Calculated properties

- wurtzite AlN (P63mc), B on Al's site next to Hf on Al's site, in its lowest form at each charge: HSE06 (remark: the spin is unsure; not checked against measurements) E(0/-) - E_VBM 5.07 eV, pressure coefficient of the (0/-1) transition level relative to the valence band maximum 44 meV/GPa, pressure dependence of the (0/-1) level depth below EC, d(EC − ET)/dP 0 meV/GPa
- ordered In0.75Al0.25As (No. 215), Bi_In defect, atomically ordered alloy: G0W0 from r2SCAN + r2SCAN+rVV10 relaxation energies (remark: spin-orbit coupling matters here, and is left out; not converged with the cell's size; not checked against measurements) E(+/0) - E_VBM 0.72 eV